Compound  System  Theory  Remark  Vacuum potential energy step change from the unmodified surface, relative to the deep-slab potential [eV]
initially clean amorphous InGaZnO4 with 6.9 adsorbed H atoms per nm²  1.16 nm^2 surface supercell  RPBE//r2SCAN+rVV10  a rebuilt layer, which a real surface needn't reach; one patch of a glass that a learned potential made  -0.47